Compound & Space group & Case & Theory & Remark & Result & experimental value \\
\hline
rhombohedral ordered Ge0.2Si0.8C & R3m, #160 & - & SevenNet-l3i5 (machine-learned potential) & - & bulk elastic modulus 204 GPa & - \\
rhombohedral HfWC2 & R-3m, #166 & (11-20) in-plane biaxial strain of +2.4% & DFT-r2SCAN & - & ε_zz (z normal to the (11-20) plane) -1.317 % & - \\
monoclinic NaCrO2 & C2/m, #12 & (001) in-plane biaxial strain of -4.5% & revTPSS & - & hole effective mass (harmonic mean over directions) 2.396 m_e; maximum site-projected spin moment 2.664 μ_B; E(ε) − E(0) 44.13 meV/atom; average in-plane stress (tensile positive) -15.15 GPa & - \\
hexagonal ordered Ta0.5Nb0.5C & P-6, #174 & 7.5 GPa & DFT-r2SCAN & - & calculated energy gap 0.00 eV & - \\
WMoS2Se2 & - & two-dimensional crystal, ε_biax = -0.8% in plane & DFT-r2SCAN & - & E_vac − E_VBM 5.61 eV & - \\
SnSe & - & two-dimensional crystal, cell parameters taken from GeSe & DFT-PBEsol & - & calculated direct band gap 1.170 eV & - \\
zinc-blende GaP & F-43m, #216 & - & DFT (LDA) & - & calculated direct band gap 1.355 eV & smallest direct gap 2.78 eV (298 K, at zone centre) \\
monoclinic KNaCr2Se4 & C2/m, #12 & (010)-layered antiferromagnetic order & optB86b-vdW+U & - & maximum site-projected spin moment 3.255 μ_B & - \\
trigonal PdNiAgIn2 & P3m1, #156 & (0001) in-plane biaxial strain of -1.5% & DFT (LDA) & - & electronic DOS in a window of about ±0.2 eV centered on the Fermi energy 0.513 states/eV per atom & - \\
rhombohedral CsS2O6 & R-3m, #166 & - & HSEsol & - & calculated energy gap 1.78 eV & - \\
In3GaP3As & Pm & - & DFT-PBE & - & cell volume per atom 25.8 Å³/atom & - \\
hexagonal ZrN & P-6m2, #187 & - & DFT-PBE & - & electronic DOS in a window of about ±0.4 eV centered on the Fermi energy 0.600 states/eV per atom & - \\
monoclinic CoNiAl2 & P21, #4 & [100] axis strained uniaxially by -1% & DFT-PBEsol & - & electronic DOS in a window of about ±0.2 eV centered on the Fermi energy 0.761 states/eV per atom; E(ε) − E(0) 0.825 meV/atom; uniaxial stress (+ tensile, − compressive) -2.345 GPa & - \\
cubic Ba2CaIrO6 & Fm-3m, #225 & [001] axis strained uniaxially by +2.4% & DFT-PBEsol & not the ground state & total magnetic moment per atom 0.21 μB/atom & - \\
SrCaSn2O6 & P4/mmm & - & TASK & doubtful & hole effective mass (harmonic mean over directions) 0.985 m_e & - \\
tetragonal Nb2Ti3N5 & I4/mmm, #139 & - & DFT-r2SCAN & - & cell volume per atom 10.1 Å³/atom & - \\